1. Ge1 Ir2 Si1 [P21/c]: r2SCAN meta-GGA CIELAB lightness L* 69, CIELAB a* -1, CIELAB b* -4, CIELAB chroma 4
2. Ba3ZrV2O9 (barium zirconium vanadium oxide) [C2]: HSE06 hybrid DFT largest magnitude of the magnetisation integrated over one V-centred atomic sphere 0.75 Bohr magnetons